DFT results

| Crystal | Space group | Case | Functional | Remark | Result |
|---|---|---|---|---|---|
| fluorite IrO₂ | - | - | r²SCAN | - | density of states within about 0.2 eV of the Fermi energy 0.446 states/eV per atom; average Fermi velocity 4.788 10⁵ m/s |
| Br1 N1 Ni2 | P3m1 | P = 10 GPa | r²SCAN+rVV10 | - | density of states within about 0.2 eV of the Fermi energy 0.902 states/eV per atom |
| LiAlPCl | P63mc | - | r²SCAN | - | density of states within about 0.2 eV of the Fermi energy 0.350 states/eV per atom |
| Ge4 Si1 Sn3 | P3m1 | biaxially strained by +1% in the (0001) plane | PBE+D3+SOC | - | density of states within about 0.2 eV of the Fermi energy 0.082 states/eV per atom |
| Ti | Im3̄m | - | optB88-vdW | - | density of states within about 0.2 eV of the Fermi energy 2.239 states/eV per atom; average Fermi velocity 3.035 10⁵ m/s |
| L12 Pd3Pt | Pm-3m | - | PBE | - | density of states within about 0.2 eV of the Fermi energy 1.942 states/eV per atom; Voigt–Reuss–Hill shear modulus 47.11 GPa; Hill-averaged Young's modulus 130.5 GPa; elastic stiffness constant C11 224.3 GPa; elastic stiffness constant C12 171.5 GPa; elastic stiffness constant C44 69.38 GPa |
| B4 Fe3 Os1 | Pm | biaxially strained by +2% in the (001) plane | PBE | - | density of states within about 0.2 eV of the Fermi energy 0.779 states/eV per atom; spin polarization near E_F -56.70 %; maximum site-projected spin moment 1.714 μB; E(ε) − E(0) 8.122 meV per atom; mean in-plane normal stress in the tension-positive convention 7.447 GPa |
| C1 N1 Nb1 Ta1 | P6₃mc | - | LAK | - | density of states within about 0.2 eV of the Fermi energy 0.275 states/eV per atom |
| Cu2 Ni1 Zn1 | P4/mmm | P = 6 GPa | MS2 | - | density of states within about 0.2 eV of the Fermi energy 0.259 states/eV per atom; average Fermi velocity 6.601 10⁵ m/s |
| γ-MoC | P6̄m2 | applied [11̄00]–[112̄0] shear of +0.75% | PW91 | - | density of states within about 0.2 eV of the Fermi energy 0.213 states/eV per atom; average Fermi velocity 5.578 10⁵ m/s |
| Co6 Ta1 W1 | P4/mmm | biaxially strained by -3.6% in the (001) plane | PBE | - | density of states within about 0.2 eV of the Fermi energy 0.995 states/eV per atom |
| Al3 C4 Nb3 | P3m1 | - | rev-vdW-DF2 | doubtful: the average over energy may be far from the value at the Fermi level itself, and can even change the other way | density of states within about 0.2 eV of the Fermi energy 0.571 states/eV per atom |